DFT results

Within PBEsol, tetragonal strontium zirconium titanium oxide Sr₂ZrTiO₆ (I4/m, no. 87) (remark: doubtful: it includes the strain energy of another functional's geometry) is found to have a formation enthalpy of -3.29 eV/atom.

A sheet of Fe2SSe (P4mm) (1 layer) was studied in LDA (remark: doubtful: it includes the strain energy of another functional's geometry), where its formation enthalpy equals -0.51 eV/atom.

monoclinic yttrium scandium indium nitride YScIn₂N₄ (Cm, no. 8) was studied in SCAN (remark: doubtful: it includes the strain energy of another functional's geometry), where its formation enthalpy equals -0.99 eV/atom.

Within PBE+D3, cubic Mg-La compound Mg₃La (Fm3̄m, no. 225) (remark: doubtful: it includes the strain energy of another functional's geometry) is found to have a formation enthalpy of -0.14 eV/atom. Measurements on it find a formation enthalpy of -12.9 kcal/mol (298 K).

Within MACE-MPA-0+D3(BJ) (machine-learned potential), a sheet of monoclinic H₄CdZnO₄ (P2/m, no. 10) (1 layer) is found to have a formation enthalpy of -1.21 eV/atom.

A sheet of orthorhombic Ge₄Se₃Te (Cmc2₁, no. 36) (1 layer) was studied in LAK (remark: doubtful: it includes the strain energy of another functional's geometry), where its formation enthalpy equals 0.01 eV/atom.

Cu3Al4 (C2/m) was studied in PET-MAD-S 1.6 (machine-learned potential), where its formation enthalpy equals -0.11 eV/atom.

monoclinic La₂Y₂N₃F₃ (Pm, no. 6) was studied in PBE, where its formation enthalpy equals -2.47 eV/atom.

TaNb2C3 (R32) was studied in r²SCAN, where its formation enthalpy equals -0.27 eV/atom.

zircon-type LuVO4 (I41/amd) was studied in r²SCAN, where its formation enthalpy equals -3.25 eV/atom.

Within PBEsol, trigonal Ta₂Nb₂C₃N (P3m1, no. 156) is found to have a formation enthalpy of -0.76 eV/atom.

Na2Au (I4/mcm) was studied in vdW-DF-cx (remark: doubtful: it includes the strain energy of another functional's geometry), where its formation enthalpy equals -0.19 eV/atom.

Within PBE, rhombohedral lead tin telluride PbSnTe₂ (R3̄m, no. 166) (remark: doubtful: it includes the strain energy of another functional's geometry) is found to have a formation enthalpy of -0.31 eV/atom.

Within LDA, trigonal hafnium platinum selenide HfPtSe₄ (P3̄m1, no. 164) is found to have a formation enthalpy of -0.86 eV/atom.

Within SevenNet-l3i5 (machine-learned potential), 1T-TiTe2 (P-3m1) (remark: doubtful: it includes the strain energy of another functional's geometry) is found to have a formation enthalpy of -0.69 eV/atom. When it is measured, the formation enthalpy is -50.9 kcal/mol.

rhombohedral cesium magnesium chloride CsMgCl₃ (R3̄m, no. 166) was studied in PBEsol, where its formation enthalpy equals -2.03 eV/atom.

Within LDA, Mn3ZnS4 (Pm-3m) is found to have a formation enthalpy of -0.44 eV/atom.

Within PBEsol, ThCr2Si2-type BaNi₂As₂ is found to have a formation enthalpy of -0.68 eV/atom.

monoclinic sodium bismuth titanium oxide NaBiTi₂O₆ (C2/m, no. 12) was studied in revPBE (remark: doubtful: it includes the strain energy of another functional's geometry), where its formation enthalpy equals -2.31 eV/atom.

Within LDA, a sheet of monoclinic Mo₂S₃Se (P2₁/m, no. 11) (1 layer) (remark: doubtful: it includes the strain energy of another functional's geometry) is found to have a formation enthalpy of -0.96 eV/atom.

A sheet of trigonal aluminum scandium oxide AlScO₃ (P3m1, no. 156) (1 layer) was studied in MACE-MPA-0+D3(BJ) (machine-learned potential), where its formation enthalpy equals -3.23 eV/atom.

Within MACE-MPA-0 (machine-learned potential), Mn3Ir (P63/mmc) is found to have a formation enthalpy of -0.21 eV/atom.

A sheet of 3R-MoS₂ (1 layer) was studied in LDA (remark: doubtful: it includes the strain energy of another functional's geometry), where its formation enthalpy equals -1.04 eV/atom.

Within PBEsol, monoclinic YInSi₂O₇ (C2, no. 5) (remark: doubtful: it includes the strain energy of another functional's geometry) is found to have a formation enthalpy of -2.77 eV/atom.